DFT results

Calculations on BaTeO₃ (R3m, #160) with r2SCAN, of the electrons alone, at long wavelengths yield a refraction index of 2.114 and a birefringence of 0.115. Calculations on PdGeS₃ (C2/m, #12) with r2SCAN+rVV10, averaged at 300 K yield a direction-averaged hole mass of 1.26 m_e. With r2SCAN, we obtain for KAgO₂ (Cmcm, #63) a heat of formation of -0.78 eV atom⁻¹. Calculations on Hg₃(BO₃)₂ (R3̄c, #167) with r2SCAN+rVV10 yield a me* of 1.26 m_e.